Computed values

* ThCsI3 [Imm2]: r²SCAN+rVV10 heat of formation -1.34 eV atom⁻¹
* TbPtAs [P63mc]: r²SCAN bulk modulus B 122 GPa
* OsMn2 [Pnma]: r²SCAN calculated density 12.20 g/cm3, E_coh 4.92 eV atom⁻¹, Fermi-level density of states 0.699 per eV per atom
* Al2Cu3CoTi2 [Pn-3m]: GGA-PBE FM stabilisation energy against the most favourable competing order -28 meV per magnetic atom